DFT results

| Formula | System | Theory | Remark | Total energy referenced to the bulk monoclinic (P21/c) crystal and isolated H2O molecules at T = 0 K [meV per cation] |
|---|---|---|---|---|
| slab model of the monoclinic Hf0.5Zr0.5O2 (101) surface (P21/c, free-standing, 8 cation layers) | interleaved Hf and Zr planes, top and bottom surfaces each with 3 H2O adsorbed per 41 Å² cell | r2SCAN on r2SCAN+rVV10 geometries | not checked against measurements | -1.0 |
| unsupported 6-cation-layer ZrO2 (001) slab cleaved from the centrosymmetric orthorhombic Pbcn phase | top and bottom surfaces each with 1 H2O added per 28 Å², Miller indices of the 5.0 × 5.6 × 5.2 Å cell | one-shot HSE06 on r2SCAN+rVV10 orbitals and geometries | not checked against measurements; the Pbcn crystal isn't quite a minimum; it may have no barrier to the lower form; only metastable | 309.5 |